Simulation summary

MnP-type NiSi (Pnma), interstitial Ga
functional: r²SCAN
ΔM<sub>tot</sub> of the cell on adding one Ga atom: 0.00 Bohr magnetons

calcio-olivine (Ca<sub>2</sub>SiO<sub>4</sub>), Ga interstitial
functional: r²SCAN
ΔM<sub>tot</sub> of the cell on adding one Ga atom: 0.00 Bohr magnetons